Computed values

Q: What does r2SCAN meta-GGA give for YCuAs2(112) [P4/nmm, no. 129]?
A: The surface energy σ is 0.98 J/m².

Q: What does r2SCAN meta-GGA give for Ga2GeO5(011) [P-1, no. 2]?
A: The surface energy σ is 1.11 J/m².

Q: What does DFT (PBEsol) give for the (211) surface of YCrB4 [Pbam]?
A: The surface energy σ is 2.81 J/m².

Q: What does r2SCAN+rVV10 give for Zr6CN3(10-11) [R3, no. 146]?
A: The surface energy σ is 2.52 J/m².

Q: What does r2SCAN meta-GGA give for MgPd2Sn2(11-20) [P-3m1, no. 164]?
A: The surface energy σ is 0.79 J/m².

Task: estimate the r2SCAN meta-GGA result for MgCdZn2O4(010) [Pmn21, no. 31].
Answer: surface energy σ 1.10 J/m²

Q: What does r2SCAN meta-GGA give for Gd3YO6(0001) [R-3, no. 148]?
A: The surface energy σ is 1.28 J/m².

Task: estimate the r2SCAN+rVV10 result for the (101) surface of ZrTe4 [P21/m].
Answer: surface energy σ 0.17 J/m²

Task: estimate the r2SCAN meta-GGA result for ZrNbGa(21-30) [P63/mmc, no. 194].
Answer: surface energy σ 2.10 J/m²

Task: estimate the r2SCAN meta-GGA result for MgCd3Te4(001) [Amm2, no. 38].
Answer: surface energy σ 0.36 J/m²

Q: What does r2SCAN meta-GGA give for cubic antiperovskite Ca3PN(110)?
A: The surface energy σ is 0.84 J/m².

Task: estimate the r2SCAN meta-GGA result for ZnBeGe2N4(121) [I-4, no. 82] (remark: may be polar).
Answer: surface energy σ 2.36 J/m²

Task: estimate the r2SCAN meta-GGA result for bismuth oxytelluride(116) [I4/mmm, no. 139].
Answer: surface energy σ 0.40 J/m²

Task: estimate the r2SCAN meta-GGA result for the (103) surface of WGe2 [I4/mmm].
Answer: surface energy σ 1.77 J/m²

Task: estimate the r2SCAN meta-GGA result for B32 sodium thallide(110).
Answer: surface energy σ 0.35 J/m²

Task: estimate the r2SCAN+rVV10 result for the (111) surface of Sc2AgTl [Fm-3m].
Answer: surface energy σ 1.41 J/m²

Q: What does r2SCAN meta-GGA give for Tc8Co(211) [I4/mmm, no. 139]?
A: The surface energy σ is 1.97 J/m².

Q: What does r2SCAN meta-GGA give for Tb4CoAg(331) [F-43m, no. 216] (treated as non-magnetic)?
A: The surface energy σ is 1.13 J/m².

Task: estimate the r2SCAN+rVV10 result for Ta3Ni7(101) [P-1, no. 2] (treated as non-magnetic).
Answer: surface energy σ 3.20 J/m²

Q: What does r2SCAN meta-GGA give for Li4TeO5(-121) [P-1, no. 2]?
A: The surface energy σ is 0.88 J/m².

Q: What does r2SCAN meta-GGA give for Ba5Te3I3(201) [C2/m, no. 12]?
A: The surface energy σ is 0.27 J/m².

Task: estimate the r2SCAN+rVV10 result for Bi2GeTe4(0001) [R3m, no. 160].
Answer: surface energy σ 0.17 J/m²

Task: estimate the r2SCAN meta-GGA result for MgRh2Sn(110) [Fm-3m, no. 225].
Answer: surface energy σ 1.37 J/m²

Task: estimate the r2SCAN meta-GGA result for CaIn2P2(10-10) [P63/mmc, no. 194].
Answer: surface energy σ 0.75 J/m²